| Compound | Case | Theory | Remark | Result |
|---|---|---|---|---|
| pristine Cu(111) | reaction [C6H5N]H* + Ru(EtCp)(NC4H4) → [C6H5N]Ru(NC4H4)* + EtCpH (Ru(EtCp)(NC4H4) = (ethylcyclopentadienyl)(pyrrolyl)ruthenium) at a full inhibitor layer of aniline (bound by aniline → C6H6N* + ½ H2; 5.4 per nm²), less one molecule per cell,, 1.48 nm² cell, gas at 10 Pa | transition-state theory on r2SCAN+rVV10 | not checked against measurements; a lower path may exist; from a constrained structure, not a true saddle; with estimated vibrations | log10 of the forward prefactor in s⁻¹ at 250 °C, with the adsorbed state as the initial state 13.4; log10 of the forward rate constant from the adsorbed state (s⁻¹) at 250 °C -42.6 |
| amorphous SiO2 with 4.1 OH per nm² | reaction O-H* + AlH3(NMe3) → O-AlH2(NMe3)* + H2 (AlH3(NMe3) = trihydrido(trimethylamine)aluminium) at a full inhibitor layer of (dimethylamino)trimethylsilane (bound by SiMe3(NMe2) + H* → SiC3H9* + C2H7N; 2.8 per nm²), less one molecule per cell,, 1.45 nm² cell | optB88-vdW//r2SCAN+rVV10 | not checked against measurements; one patch of a glass that a learned potential made; the slab has a lower form | ETS relative to the separated reactants 0.08 eV; Ea from the adsorbed state 0.91 eV; ΔETS = ETS(with inhibitor) − ETS(without inhibitor), best site on each surface 0.98 eV; ΔE, separated reactants → adsorbed products -1.71 eV; ΔE, separated reactants → separated products -1.89 eV |
| pristine W(110) | reaction C8H20NSi* + H2 → SiMe2(nBu)(NMe2) + H* at a full inhibitor layer of butyl(dimethylamino)dimethylsilane (bound by SiMe2(nBu)(NMe2) → SiC8H20N* + ½ H2; 2.0 per nm²), 1.48 nm² cell | r2SCAN+rVV10 | - | dTS(H–C) of the bond formed in the reaction 1.35 Å; transition-state distance of the cleaved H-H bond 2.50 Å; smallest of the 3 scissile carbon–tungsten bond distances at the transition state 2.47 Å; longest carbon–tungsten distance in the transition state among the 3 such bonds broken in the reaction 3.64 Å; N–W separation at the saddle point for the bond that breaks 2.41 Å; lower bound on the magnitude of the imaginary vibrational frequency at the transition state 862 cm-1 |
| TiN(111), with a full layer of NH in the places of the next N | reaction N-H* + Hf(NEtMe)4 → N-Hf(NEtMe)3* + HNEtMe (Hf(NEtMe)4 = tetrakis(ethylmethylamido)hafnium), 1.47 nm² cell | r2SCAN+rVV10 | not checked against measurements | ΔE, separated reactants → separated products -1.56 eV |
| pristine Ru(0001) | reaction HfCl4 → HfCl3* + Cl* at a full inhibitor layer of acetone (bound by acetone → C3H5O* + ½ H2; 4.4 per nm²), 1.57 nm² cell | r2SCAN+rVV10 | not checked against measurements; from a constrained structure, not a true saddle; the inhibitors move aside, over an unknown barrier; the top may be a constrained point on the way into the layer | ETS relative to the separated reactants -0.64 eV; ΔETS = ETS(with inhibitor) − ETS(without inhibitor), best site on each surface 2.18 eV |
| bare a-HfO2 | reaction MoO2Cl2 → MoO2Cl* + Cl* at a full inhibitor layer of aniline (bound by aniline → C6H6N* + H*; 1.7 per nm²), less one molecule per cell,, 1.19 nm² cell | optB88-vdW//r2SCAN+rVV10 | not checked against measurements; one patch of a glass that a learned potential made; the reference layer relaxed to a lower form | ΔE, separated reactants → adsorbed products -2.64 eV |
| a-Al2O3 (7.2 OH/nm²) bearing O-MoO2Br* from O-H* + MoO2Br2 → O-MoO2Br* + HBr | H2 adsorbed, 1.11 nm² cell | rev-vdW-DF2//r2SCAN+rVV10 | not checked against measurements; one patch of a glass that a learned potential made; the slab has a lower form | energy change on adsorption of the intact molecule (negative if bound) -0.10 eV |
| 0.50 ML O/Mo(110) in the (2×1) phase (3-fold hollow sites) | reaction MoO2Cl2 → MoO2Cl* + Cl*, 1.12 nm² cell | r2SCAN+rVV10 | this method missed its lab check on barriers; a bond of the adsorbed molecule is much longer than in the gas; a lower path may exist; its electronic state is in doubt; other bonds change too; the path was followed in a higher electronic state | Ea from the adsorbed state 0.23 eV |
| amorphous MoO3 with 4.1 OH per nm² (a model of molybdenum's native oxide), carrying the product of O-H* + Ru(acac)2(CO)2 → O-Ru(acac)(CO)2* + Hacac | reaction Ru(acac)(CO)2* + H2 → RuH(CO)2* + Hacac, 1.46 nm² cell | r2SCAN+rVV10 | not checked against measurements; a lower path may exist; one patch of a glass that a learned potential made; the precursor's own reaction is doubtful | Ea from the adsorbed state 1.90 eV; ETS relative to the separated reactants 1.85 eV |
| β-Si3N4(0001) with 6.0 OH and 6.0 NH per nm², carrying the product of O-H* + Mo(NMe2)4 → O-Mo(NMe2)3* + HNMe2 | H2 adsorbed, 1.50 nm² cell, gas at 10 Pa | transition-state theory on HSE06-D3(BJ)//r2SCAN+rVV10 | not checked against measurements; a bond of the adsorbed molecule is much longer than in the gas; the precursor's own reaction is doubtful; the slab has a lower form | log₁₀ of the equilibrium fractional surface coverage of the undissociated molecule at 250 °C, reactions excluded -13.9 |